First-principles data

Ag6PtF12 in R-3
functional: r2SCAN
vib. free energy (50 K): 36 meV per atom
vib. free energy (100 K): 31 meV per atom
vib. free energy (200 K): 10 meV per atom
vib. free energy (298 K): -21 meV per atom
vib. free energy (600 K): -158 meV per atom
vib. free energy (1000 K): -397 meV per atom